Simulation summary

Q: What does r2SCAN give for Cd2HgO4Zn(11-20) surface (P3m1) (3.5 Å film) (remark: doubtful: it includes the strain energy of another functional's geometry)?
A: The surface energy per unit area is 0.43 J/m^2.

Q: What does PBEsol give for the (11-20) surface of 2H-CuScO2 (P63/mmc) (4.8 Å film)?
A: The surface energy per unit area is 1.21 J/m^2.